DFT results

bare Ru(0001), bis(acetylacetonato)dicarbonylruthenium adsorbed on a full inhibitor layer of acetylacetone (enol) (bound by Hacac → C5H7O2* + ½ H2; 2.5 per nm²), 1.57 nm² cell
functional: r²SCAN+rVV10
remark: the adsorbed precursor has a lower state, perhaps behind a barrier; the inhibitors move aside, over an unknown barrier
nearest-neighbor distance from the molecule's C to surface Ru: 1.95 angstrom
height of the precursor Ru atom above the topmost heavy atom of the undisturbed layer: -3.2 angstrom
q$_{Bader}$ of the adsorbed molecule: -1.42 e